First-principles data

Crystal & Symmetry & Theory & Theoretical band gap E_g [eV] \\
\hline
Mo₂PoO₈ & P3̄m1, #164 & HSE06 hybrid DFT & 4.7 \\
Ti₃Fe₃BP₂ & P6̄2m, #189 & r2SCAN meta-GGA & 0.0 \\
GaAsO₄ & P2₁/c, #14 & HSE06 hybrid DFT & 3.2 \\
AuSiP & P6₃mc, #186 & HSE06 hybrid DFT & 1.4 \\